DFT results

rigid-ion Morse (force field) predicts that ordered Ba1.5Sr0.5ZrO4 (Amm2, no. 38) (+1.5% uniaxial strain along [001]) has an energy relative to the unstrained cell of 1.991 meV/atom and a uniaxial stress, positive in tension of 2.488 GPa.
r²SCAN+D3(BJ) gives ordered W0.25Mo0.75S2 (Pmm2, no. 25) (-1% biaxial strain in the (010) plane) an energy relative to the unstrained cell of 3.646 meV/atom and a mean in-plane stress, positive in tension of -3.114 GPa.
r²SCAN+D4 predicts that ordered CuIn0.5Ga0.5O2 (P-6m2, no. 187) (+1.5% uniaxial strain along [0001]) has an energy relative to the unstrained cell of 2.983 meV/atom and a uniaxial stress, positive in tension of 5.265 GPa.
GFN1-xTB (tight binding) gives RuO2 (ruthenium oxide) (P4_2/mnm, no. 136) (-2.4% biaxial strain in the (001) plane) an energy relative to the unstrained cell of 10.70 meV/atom and a mean in-plane stress, positive in tension of -7.905 GPa.
PBEsol predicts that Mo6InS8 (molybdenum indium sulfide) (R-3, no. 148) (-0.75% biaxial strain in the (0001) plane) has an energy relative to the unstrained cell of 0.576 meV/atom and a mean in-plane stress, positive in tension of -0.621 GPa.
SevenNet-l3i5 (machine-learned potential) gives Ba3Ti2SnO9 (barium titanium tin oxide) (P4/mmm, no. 123) (+0.8% biaxial strain in the (100) plane) an energy relative to the unstrained cell of 1.596 meV/atom and a mean in-plane stress, positive in tension of 2.308 GPa.
r2SCAN gives intermetallic Ag5In4Sn (Cm, no. 8) (-1% biaxial strain in the (010) plane) (remark: doubtful) an energy relative to the unstrained cell of 0.854 meV/atom.
SevenNet-l3i5 (machine-learned potential) gives KLiTe (potassium lithium telluride) (P4/nmm, no. 129) (+2% biaxial strain in the (001) plane, other dimensions held) an energy relative to the unstrained cell of 3.315 meV/atom and a mean in-plane stress, positive in tension of 0.828 GPa.